{"compound": "nitrogen vacancy (V_N) in the vicinity of the Si3N4/GaN(1-100) interface", "system": "0.5 Å into the GaN from interface 2, at a site bonded to 3 Ga + 1 Si", "method": "DFT-HSE06", "remark": "one site in one model", "total spin moment in charge state +2 [μ_B]": 1, "minimum gallium–gallium separation across the vacancy in the +2 charge state [Å]": 3.11, "largest atomic Hirshfeld spin population, on Ga, charge state +2 [μ_B]": 0.21}
{"compound": "oxygen vacancy with 2 incorporated hydrogen atoms near the interface of amorphous HfO2 on amorphous SiO2", "system": "5.5 Å into the amorphous HfO2 from interface 1", "method": "DFT-HSE06", "remark": "one site in one model", "total spin moment in charge state +2 [μ_B]": 0.00}
{"compound": "O vacancy with 2 N in place of 2 O beside it near the interface of amorphous HfO2 on monolayer MoS2", "system": "1.1 Å into the amorphous HfO2 from interface 1", "method": "HSE06+D3(BJ)", "remark": "one site in one model; involves a charge at which two N have bonded as N2 or its anion; the defect moves or rebonds away from this site", "total spin moment in charge state +3 [μ_B]": 1, "largest atomic Hirshfeld spin population, on N, charge state +3 [μ_B]": 0.39}
{"compound": "interstitial H near the interface of pseudomorphic Ge on Si(001)", "system": "7.3 Å into the Ge from interface 1, bonded to 2 Ge at charge +1, bonded to 1 Ge at charge -1", "method": "DFT-HSE06", "remark": "one site in one model", "total spin moment in charge state +1 [μ_B]": 0.00, "distance from the H atom to its nearest bonded neighbor, Ge, in the +1 charge state [Å]": 1.636, "IAO partial charge on H (charge state +1) [e]": -0.10}
{"compound": "H interstitial near the interface of SiO2 on both c-plane faces of 4H-SiC (model no. 3)", "system": "2.3 Å into the 4H-SiC from interface 2, the C face, (000-1), of 4H-SiC against SiO2, bonded to 1 C at charge +1, bonded to 3 Si at charge -1", "method": "DFT-HSE06", "remark": "one site in one model; its depth differs with its charge", "total spin moment in charge state -1 [μ_B]": 0.00, "distance from the H atom to its nearest bonded neighbor, Si, in the -1 charge state [Å]": 1.754, "IAO partial charge on H (charge state -1) [e]": -0.30}
{"compound": "one F atom on free-standing monolayer h-BN with a four-atom hole (one B and its three neighbours)", "system": "where it lands", "method": "RPBE-D3(0) on r²SCAN+rVV10 geometries", "remark": "bonds of the sheet break open", "total spin magnetic moment [μ_B]": 1}
{"compound": "Ga_Hf near the a-HfO2/a-InGa3Zn2O8 interface", "system": "6.1 Å into the amorphous HfO2 from interface 1, at a site bonded to 7 O", "method": "DFT-HSE06", "remark": "one site in one model", "total spin moment in charge state 0 [μ_B]": 1, "distance from the Ga atom to its nearest bonded neighbor, O, in the 0 charge state [Å]": 1.893, "IAO partial charge on Ga (charge state 0) [e]": 1.08, "largest atomic Hirshfeld spin population, on O, charge state 0 [μ_B]": 0.86}
{"compound": "Se vacancy with added 2 H near the interface of amorphous Al2O3 on monolayer WSe2", "system": "1.6 Å into the monolayer WSe2 from interface 1", "method": "HSE06+D3(BJ)", "remark": "one site in one model", "total spin moment in charge state +2 [μ_B]": 0.00}